With r²SCAN+D3(BJ), we obtain for monoclinic C5H5Cl3Ti (P2_1/m, #11) (under 2 GPa pressure) a longest distance from Ti to its first shell of neighbours of 2.336 Å and a change in volume of -11.46 %.
Calculations on CuAu5In2 (Pmm2) with MACE-MPA-0 (machine-learned potential) yield a bulk modulus of 104 GPa.
With r²SCAN+rVV10, we obtain for monoclinic C6N6O3 (P2_1, #4) (+2.25% biaxial (001) strain at constant perpendicular cell length) an energy relative to the unstrained cell of 0.978 meV/atom and a mean in-plane stress, positive in tension of 0.497 GPa.
With PBEsol, we obtain for tetragonal vanadium oxide (V4O5) (I4/m, #87) (at the lattice parameters of Ti4O5) a computed band gap of 0.00 eV.
Calculations on monoclinic Cd4GeO8Si (P2/m, #10) ((010) in-plane biaxial strain of +0.8%) with MGGAC yield a mean electron effective mass of 0.22 electron masses.
With PBEsol, we obtain for SrCoCuZn (R3m) (remark: doubtful: the cell is unstable against strain in DFT) a bulk modulus of 66 GPa.
With r²SCAN+D3(BJ), we obtain for trigonal Br2GeLa2 (P-3m1, #164) an elastic constant C33 of 26.07 GPa, an elastic constant C44 of 19.36 GPa and a Poisson's ratio (Hill average) of 0.221.
With r²SCAN, we obtain for TiNb3Co8 (P3m1) (remark: doubtful: it includes the strain energy of another functional's geometry) a formation energy of -0.08 eV per atom.
Calculations on tetragonal Ti4CoAu8Al3 intermetallic (P4/mmm, #123) (under 8 GPa pressure) with HSEsol yield a computed band gap of 0.00 eV.
Calculations on orthorhombic Al8P5Sb3 (Amm2, #38) with r²SCAN yield a bulk modulus of 74 GPa.
With r²SCAN, we obtain for Ti3Si (Fm-3m) an elastic Debye temperature of 463.8 K.
Calculations on CoV (Pm-3m) (+1% uniaxial strain along [110], other dimensions held) with LAK yield a net magnetic moment of 0.99 μB per atom.